chalcostibite CuSbS2 [Pnma], Mn(Sb) center, 1 of 8 replaced
functional: r²SCAN
unit-cell parameter a: 6.109 angstrom
lattice parameter b: 3.770 angstrom
unit-cell edge length c: 14.31 angstrom
average distance from the impurity site to the 3 nearest atoms: 2.425 angstrom
volume change per atom: -1.896 %